Simulation summary

Within DFT-r2SCAN, LaPdAuAl₂ (P4/nmm) is found to have a nearest neighbours (Pd–Al) of 2.50 Å, a nearest neighbours (Au–Al) of 2.62 Å and a nearest neighbours (La–Al) of 3.36 Å.